Simulation summary

When tantalum hemicarbide (R-3m) is calculated with PBE, the density of states within about 0.2 eV of the Fermi energy is 0.602 states/eV per atom and the ⟨v$_{F}$⟩ is 3.843 10⁵ m/s.